Simulation summary

crystal, space group, functional, remark, total magnetic moment per atom [Bohr magnetons per atom]
Ru6ScGdC2, Fm-3m, DFT (r2SCAN), -, 0.7
InNaCl2F2, P2/c, r2SCAN+rVV10, -, 0.0
Ag17Te2, P-1, r2SCAN+rVV10, -, 0.0
Sr3SeCl4, P2_1/m, DFT (PBE), -, 0.0
RbAlSe2, C2/c, r2SCAN+rVV10, -, 0.0
AlO(OH), Cmc21, PBE0, -, 0.0
AuAgTl2S2, P-1, optB86b-vdW, -, 0.0
TiVBr4F2, P2/c, r2SCAN+U+rVV10, the magnetic order is undecided, 0.4
α-PtO2, P-3m1, HSE06+D3, -, 0.0
DyLiNa2Cl6, R3, r2SCAN+rVV10, 4f moments left out, 0.0
Ta2Ba4O9, P321, DFT (r2SCAN), -, 0.0
Ru3VC, Pm-3m, DFT (r2SCAN), -, 0.2
CrCs2O3, C2/m, r2SCAN+U, -, 0.0
MnS2, Fd-3m, r2SCAN+rVV10, the magnetic order is undecided, 1.0
AuPt3, I4/mmm, DFT (r2SCAN), -, 0.0
GaNaK2As2, Ibam, DFT (r2SCAN), -, 0.0
CuF4, Fdd2, r2SCAN+rVV10, -, 0.0
CuAgF3, I4/mcm, DFT (r2SCAN), -, 0.0
CuHgSBr, Pmma, r2SCAN+D4, -, 0.0
RuNb2, I4/mmm, DFT (r2SCAN), -, 0.0
GaKO2, Ima2, DFT (r2SCAN), -, 0.0
Li3Zn2B3O8, Amm2, DFT (r2SCAN), -, 0.0
NaCo4S4, I4/m, DFT (PBE), -, 0.0
Bi3MgSr2Cs3, Cmme, r2SCAN+rVV10, -, 0.0
Cr(SO4)(OH), Cc, DFT (PBE), -, 0.0
MnAgNaI4, I-4, DFT (r2SCAN), -, 0.0
NbCuLiO4, C2/c, r2SCAN+D4, -, 0.0
rutile GeO2, P4_2/mnm, hybrid DFT (HSE06), -, 0.0
VCoK2O5, P2_1, r2SCAN+U, -, 0.0
Zr5Sn3P, P63/mcm, DFT-LDA, -, 0.0
Fe8Ga3Al, Immm, DFT (r2SCAN), -, 1.7
SnPt2Lu2, P4/mbm, DFT (PBE), -, 0.0